[r2SCAN+rVV10] a-Si₂N₂O terminated by NH₂ (1.7 nm⁻²), OH (3.4 nm⁻²) and NH (3.4 nm⁻²), surface N atom (bonded to H and Si, and to C of the adsorbate; 1.2 Å below the adsorbate-free surface's top heavy atom) beside reacted CF3COOH (inserted into a surface Si-N bond), adsorbed at a surface density of 0.85 × 10¹⁴ per cm² (remark: one small patch, and a learned potential made the glass; the surface is metastable, as it has a lower form; other products may be lower): bond length d(N-H) = 1.01 Å, bond length d(N-Si) = 1.73 Å, surface–adsorbate N–C bond length = 1.41 Å
[r2SCAN+rVV10] β-Si3N4(0001) with 6.0 OH and 6.0 NH per nm², surface N atom (bonded to 2 H and 2 Si; donating 2 H bonds to O; 1.3 Å below the adsorbate-free surface's top heavy atom) beside intact adsorbed BCl3, coverage 0.67 per nm² (remark: the surface is metastable, as it has a lower form; a bond of the surface opens): bond length d(N-H) = 1.04 Å, d_min(N–Si) = 1.81 Å, N-Si bond length (max) = 1.84 Å, shortest donated H···O hydrogen-bond length = 1.74 Å